Compound	System	Functional	Remark	Result
amorphous SiO2 with 4.1 OH per 100 Å² of surface	reaction O-H* + Ru(tmm)(CO)3 → O-Ru(CO)3(tmm·H)* (Ru(tmm)(CO)3 = tricarbonyl(trimethylenemethane)ruthenium) at a full inhibitor layer of (dimethylamino)trimethylsilane (bound by SiMe3(NMe2) + H* → SiC3H9* + C2H7N; 2.8 per nm²), less one molecule per cell,, 1.45 nm² cell	r2SCAN+rVV10	one patch of a glass that a learned potential made; the slab has a lower form	reacting H-C distance at the transition state 1.22 Å; reacting Ru-O distance at the transition state 3.10 Å; reacting O-H distance at the transition state 1.60 Å; reacting Ru-C distance at the transition state 2.54 Å
amorphous HfO2 with 6.7 OH per 100 Å² of surface	reaction O-H* + Ru(tmm)(CO)3 → O-Ru(CO)3(tmm·H)* (Ru(tmm)(CO)3 = tricarbonyl(trimethylenemethane)ruthenium) at a full inhibitor layer of acetic acid (bound by AcOH + OH* → C2H3O2* + H2O; 6.7 per nm²), less one molecule per cell,, 1.19 nm² cell	r2SCAN+rVV10	a surface atom is drawn up, over an unknown barrier; an unconfirmed saddle; one patch of a glass that a learned potential made	reacting H-C distance at the transition state 1.37 Å; reacting Ru-O distance at the transition state 2.17 Å; reacting O-H distance at the transition state 1.23 Å; reacting Ru-C distance at the transition state 3.25 Å
bare Ru(0001) surface	reaction [C5H6O2]H* + Hf(MeCp)2Me(OMe) → [C5H6O2]Hf(MeCp)2(OMe)* + CH4 (Hf(MeCp)2Me(OMe) = methoxo(methyl)bis(methylcyclopentadienyl)hafnium) at a full inhibitor layer of acetylacetone (enol) (bound by Hacac → C5H7O2* + ½ H2; 2.5 per nm²), 1.57 nm² cell	r2SCAN+rVV10	-	reacting H-C distance at the transition state 1.41 Å; reacting Hf-O distance at the transition state 3.46 Å; reacting O-H distance at the transition state 1.24 Å; reacting Hf-C distance at the transition state 2.33 Å
amorphous Al2O3 with 7.2 OH per 100 Å² of surface	reaction [C4H9O3P]H* + Ru(EtCp)2 → [C4H9O3P]Ru(EtCp)* + EtCpH (Ru(EtCp)2 = bis(ethylcyclopentadienyl)ruthenium) at a full inhibitor layer of butylphosphonic acid (bound by BuPO3H2 + OH* → PC4H10O3* + H2O; 5.4 per nm²), 1.11 nm² cell	r2SCAN+rVV10	an unconfirmed saddle; one patch of a glass that a learned potential made; the reference layer relaxed to a lower form; the slab has a lower form	reacting H-C distance at the transition state 1.38 Å; reacting Ru-O distance at the transition state 2.31 Å; reacting O-H distance at the transition state 1.25 Å; reacting Ru-C distance at the transition state (shortest of 5) 2.24 Å; reacting Ru-C distance at the transition state (longest of 5) 3.12 Å
hydroxylated monoclinic ZrO2(-111), with 4.5 bridging OH per nm²	reaction O-H* + Ru(tmm)(CO)3 → O-Ru(CO)3(tmm·H)* (Ru(tmm)(CO)3 = tricarbonyl(trimethylenemethane)ruthenium) at a full inhibitor layer of 3-hexyne (bound by hexyne + H* → C6H11*; 3.0 per nm²), 1.33 nm² cell	r2SCAN+rVV10	-	reacting H-C distance at the transition state 1.40 Å; reacting Ru-O distance at the transition state 2.16 Å; reacting O-H distance at the transition state 1.20 Å; reacting Ru-C distance at the transition state 3.26 Å
amorphous Si3N4 with 4.3 NH2 and 4.3 NH per nm²	reaction N-H* + HfCp2Me2 → N-Hf(C5H5)2Me* + CH4 (HfCp2Me2 = bis(cyclopentadienyl)dimethylhafnium) at a full inhibitor layer of acetic acid (bound by AcOH + NH2* → C2H3O2* + NH3; 4.3 per nm²), less one molecule per cell,, 1.16 nm² cell	r2SCAN+rVV10	one patch of a glass that a learned potential made; the slab has a lower form	reacting H-C distance at the transition state 1.39 Å; reacting Hf-N distance at the transition state 2.68 Å; reacting N-H distance at the transition state 1.34 Å; reacting Hf-C distance at the transition state 2.47 Å
amorphous Ta2O5 with 4.7 OH per 100 Å² of surface	reaction O-H* + Ru(tmm)(CO)3 → O-Ru(CO)3(tmm·H)* (Ru(tmm)(CO)3 = tricarbonyl(trimethylenemethane)ruthenium) at a full inhibitor layer of acetylacetone (enol) (bound by Hacac + OH* → C5H7O2* + H2O; 3.1 per nm²), less one molecule per cell,, 1.27 nm² cell	r2SCAN+rVV10	one patch of a glass that a learned potential made; the slab has a lower form	reacting H-C distance at the transition state 1.26 Å; reacting Ru-O distance at the transition state 3.20 Å; reacting O-H distance at the transition state 1.49 Å; reacting Ru-C distance at the transition state 2.46 Å